1. cubic perovskite SrFeO3 (space group Pm-3m), Ir substituting for Sr, 1 in 8: r2SCAN near-Fermi-level density of states (DOS, window half-width ≈ 0.4 eV) 0.187 states/eV per atom, spin polarisation of the electronic states near the Fermi level 39.81 %, total spin moment ms of the cell 33 μB, maximum atom-resolved spin moment 3.679 μB
2. tetragonal CsKAg2F6 (space group I422): LDA (VWN) near-Fermi-level density of states (DOS, window half-width ≈ 0.4 eV) 0.262 states/eV per atom
3. trigonal Ga3Al3N5As (space group P3m1), neutral interstitial F, 48 atoms per supercell: MVS near-Fermi-level density of states (DOS, window half-width ≈ 0.4 eV) 0.055 states/eV per atom
4. triclinic Sn4Ge3 (space group P1): SCAN near-Fermi-level density of states (DOS, window half-width ≈ 0.4 eV) 0.103 states/eV per atom
5. cubic TiCo (space group Pm-3m), vanadium substituting for Ti, 1 in every 16 substituted: r2SCAN near-Fermi-level density of states (DOS, window half-width ≈ 0.4 eV) 0.600 states/eV per atom, spin polarisation of the electronic states near the Fermi level 63.86 %, total spin moment ms of the cell 15.45 μB, maximum atom-resolved spin moment 1.393 μB
6. cubic MgTiNi4 (space group F-43m): TASK near-Fermi-level density of states (DOS, window half-width ≈ 0.4 eV) 0.774 states/eV per atom
7. hexagonal NbMoS2Se2 (space group P-6m2): r2SCAN+D3(BJ) near-Fermi-level density of states (DOS, window half-width ≈ 0.4 eV) 0.467 states/eV per atom
8. tetragonal TiRu4Al3 (space group I4/mmm), Pt substituting for Ru, 1 in every 16 substituted: PBEsol near-Fermi-level density of states (DOS, window half-width ≈ 0.4 eV) 0.623 states/eV per atom
9. TiRu3RhAl3 (space group P4mm), Mo substituting for Ti, 1 in 4: r2SCAN+rVV10 near-Fermi-level density of states (DOS, window half-width ≈ 0.4 eV) 0.516 states/eV per atom
10. tetragonal Zr2Pd9Cu (space group P4/mmm), Ti substituting for Zr, 1 in every 4 substituted: vdW-DF2 near-Fermi-level density of states (DOS, window half-width ≈ 0.4 eV) 0.635 states/eV per atom
11. tetragonal LaNiRuGe2 (space group I-4m2), neutral Ge-on-Ru antisite, 25 atoms per supercell: PBEsol near-Fermi-level density of states (DOS, window half-width ≈ 0.4 eV) 0.582 states/eV per atom
12. orthorhombic HfVCo2Si2 (space group Pmn21): r2SCAN near-Fermi-level density of states (DOS, window half-width ≈ 0.4 eV) 0.723 states/eV per atom, mixing enthalpy with respect to Pnma HfCoSi and Pnma VCoSi 33.29 meV per atom
13. monoclinic Y8RuCu2 (space group C2/m): HISS near-Fermi-level density of states (DOS, window half-width ≈ 0.4 eV) 0.540 states/eV per atom
14. cubic PdZn7 (space group Fm-3m), neutral Pd-on-Zn antisite (next to 2 Pd and 10 Zn), 32 atoms per supercell: HSE06 near-Fermi-level density of states (DOS, window half-width ≈ 0.4 eV) 0.193 states/eV per atom
15. IrPtNi2Si4 (space group Pm): LDA near-Fermi-level density of states (DOS, window half-width ≈ 0.4 eV) 0.268 states/eV per atom
16. tetragonal TiTa2Mo5 (space group I4/mmm), neutral Ta monovacancy, 32 atoms per supercell: r2SCAN near-Fermi-level density of states (DOS, window half-width ≈ 0.4 eV) 0.817 states/eV per atom